Calculated properties

Within r2SCAN, a (103) slab of Bi2CaSn [I-42d] (remark: perhaps lowered by a distortion) is found to have a surface energy of 0.22 J m-2.